| crystal | space group | case | functional | result |
|---|---|---|---|---|
| Sc8HfP6 | R-3 | at 1.5 GPa | PET-OMAD-S (machine-learned potential) | elastic tensor component C44 55.28 GPa; Poisson's ratio (Hill) 0.252; aggregate compressional wave velocity V_P 4.907 km/s; polycrystalline shear wave velocity 2.824 km/s; Debye temperature from elastic constants 346.7 K |
| tetragonal YPd6Sb | P4/mmm | - | PET-MAD-S 1.6 (machine-learned potential) | elastic tensor component C44 59.28 GPa; Poisson's ratio (Hill) 0.326; aggregate compressional wave velocity V_P 4.263 km/s; polycrystalline shear wave velocity 2.165 km/s; Debye temperature from elastic constants 282.5 K |
| trigonal InSb5Te9 | P3m1 | - | PET-OMAD-S+D3(BJ) (machine-learned potential) | elastic tensor component C44 30.59 GPa; Poisson's ratio (Hill) 0.326 |
| Fe5GaZn2 | P4/mmm | - | SevenNet-0 (machine-learned potential) | elastic tensor component C44 75.19 GPa; Poisson's ratio (Hill) 0.356; aggregate compressional wave velocity V_P 5.311 km/s; polycrystalline shear wave velocity 2.508 km/s; Debye temperature from elastic constants 361.4 K |